Simulation summary

At the PBEsol level, MoTa2NbC4 [P4/mmm] shows an electronic density of states near the Fermi level (within about 0.2 eV) of 0.377 states/eV per atom, a G_VRH of 211.3 GPa, a VRH Young's modulus of 525.3 GPa, a C11 of 609.3 GPa, a C12 of 265.1 GPa and a C13 of 144.3 GPa.
At the PBEsol level, Ni2Sn [Pmmn] shows a lowest q = 0 optical phonon frequency ν_opt (minus sign if imaginary) of 43.08 cm-1.
At the SevenNet-l3i5 (machine-learned potential) level, Ba3SrAsBiO [Imm2] shows a polycrystalline transverse sound velocity of 1.404 km s⁻¹ and a θ_D^el of 142.6 K.
At the r²SCAN level, trigonal Al2Tl2SSe3 [P3m1, #156] ((0001) plane strained biaxially by -2%) shows an atomic volume of 22.4 Å3/atom.
According to TPSS, rhombohedral Hf2TiN2 [R3m, #160] has an electronic density of states near the Fermi level (within about 0.2 eV) of 0.707 states/eV per atom.
According to r²SCAN, rhombohedral Ga3AlBP5 [R3m, #160] has a lowest q = 0 optical phonon frequency ν_opt (minus sign if imaginary) of 65.19 cm-1.
According to r²SCAN, rhombohedral Au5Sn [R32, #155] (+0.75% uniaxial deformation along [0001]) (remark: without LO-TO splitting) has a top zone-centre optical mode of 129 cm-1.
At the HISS+SOC level, monoclinic TiPt2S3Se3 [Cm, #8] shows a calculated minimum direct energy gap of 1.455 eV.